Compound	Space group	System	Functional	Remark	Result
Pd2Co6GeSi7	Pm	-	r2SCAN	-	density of electronic states g(E) within roughly 0.4 eV on either side of the Fermi level 0.352 states/eV per atom
monoclinic Ta₂Nb₅C₇	No. 12	C2/m order with 38% unlike pairs	PET-OMat-S (machine-learned potential)	-	volume 11.4 A^3/atom
trigonal HgZnSe₂	No. 156	-	LAK	-	reciprocal of the direction-averaged inverse hole effective mass 0.134 m_e
orthorhombic HfZrTi₂Se₈	No. 25	-1% biaxial strain in the (001) plane	PBE	doubtful: the average over energy may be far from the value at the Fermi level itself, and can even change the other way	density of electronic states g(E) within roughly 0.4 eV on either side of the Fermi level 0.344 states/eV per atom